{"compound": "Ac2AsP", "space_group": "R-3m", "method": "r²SCAN", "clamped-ion permittivity ε_∞ computed with the r2SCAN functional": 13.87}
{"compound": "AlScSe3", "space_group": "Pnma", "method": "r²SCAN", "clamped-ion permittivity ε_∞ computed with the r2SCAN functional": 5.79}